Simulation summary

Formula & Symmetry & Theory & Result \\
\hline
orthorhombic tin(II) bromide & Pnma & r²SCAN & high-frequency dielectric constant ε_∞ (r2SCAN) 5.42 \\
orthorhombic NiSc5Si2 & Cmcm & GGA-PBE & E_form -0.61 eV atom⁻¹ \\